[DFT-HSE06] V2TiSiC4 (space group P3m1), on the lattice of Ta2TiSiC4 (remark: without LO-TO splitting): maximum zone-center phonon frequency (no LO-TO splitting) = 667 cm-1